Formula, Symmetry, System, Functional, Result
TaNbS4, P-3m1, 2 + 2 superlattice, LDA, electronic DOS in a window of about ±0.4 eV centered on the Fermi energy 0.460 states/eV per atom
CoNiPdInSb, No. 25, 1 + 1 superlattice, PBEsol, electronic DOS in a window of about ±0.4 eV centered on the Fermi energy 0.767 states/eV per atom; electron spin polarization in an energy window around E_F -6.71 %; largest single-site spin moment (m_max) 0.288 μ_B
ordered Hf0.5Ti0.5In0.5Al0.25Ga0.25, No. 25, 2 + 2 superlattice, MVS, electronic DOS in a window of about ±0.4 eV centered on the Fermi energy 0.670 states/eV per atom
PtWSe4, No. 166, 1 + 1 superlattice, vdW-DF3-opt1, electronic DOS in a window of about ±0.4 eV centered on the Fermi energy 0.335 states/eV per atom
Hf2OsIn3, P63/mmc, -, optB88-vdW, electronic DOS in a window of about ±0.4 eV centered on the Fermi energy 0.675 states/eV per atom
Cu2Ni2InSb, Imm2, 1 + 1 superlattice, PBEsol, electronic DOS in a window of about ±0.4 eV centered on the Fermi energy 0.644 states/eV per atom
Ru2BiSb, No. 26, 1 + 1 superlattice, BLYP, electronic DOS in a window of about ±0.4 eV centered on the Fermi energy 0.901 states/eV per atom
ZrMnZn3Hg, R3m, -, HSE06, electronic DOS in a window of about ±0.4 eV centered on the Fermi energy 0.476 states/eV per atom; electron spin polarization in an energy window around E_F -29.30 %; largest single-site spin moment (m_max) 4.047 μ_B